Task: estimate the DFT-LDA result for BaSrZr2O6 in Fm-3m (-1.6% biaxial strain in the (001) plane) (remark: doubtful).
Answer: hole conductivity effective mass (directional harmonic mean) 1.193 m_0

Task: estimate the GGA-PBEsol result for CsPbBr2Cl in P4/mmm.
Answer: hole conductivity effective mass (directional harmonic mean) 0.148 m_0